Calculated properties

DFT (PBE) predicts that HfV$_{3}$Si$_{4}$ in Pmm2 (ε$_{biax}$ = -1% in the (100) plane) has a density of states within about 0.2 eV of the Fermi level of 0.597 states/eV per atom, an energy relative to the unstrained cell of 0.810 meV/atom and a mean in-plane stress, positive in tension of -1.015 GPa.
LDA (VWN) predicts that Ti$_{2}$CN in R$\bar{3}$m (at 10 GPa) has a density of states within about 0.2 eV of the Fermi level of 0.313 states/eV per atom and a mean Fermi velocity of 6.261 10⁵ m/s.